Simulation summary

r²SCAN gives LaRhSn2 (Cmcm) a D(E_F) with spin-orbit interaction of 0.45 per eV per atom.